Within PBEsol on rescaled r2SCAN geometries, a suspended (010)-oriented film, 0.18 nm in thickness, of platinum silicide (space group No. 62) (1 atom thick, at 300 K, current in the [100] direction) (remark: not checked against measurements; as cut, the layer is separate chains rather than a bonded sheet; partly reconstructed from the ideal cut; very sensitive to the Fermi level) is found to have a ballistic conductance per width (Fermi level shifted by -0.2 eV) of 1.70 G₀/nm, a ballistic conductance per width (Fermi level shifted by -0.1 eV) of 1.35 G₀/nm, a ballistic conductance per width (Fermi level shifted by +0.1 eV) of 0.672 G₀/nm and a ballistic conductance per width (Fermi level shifted by +0.2 eV) of 0.853 G₀/nm.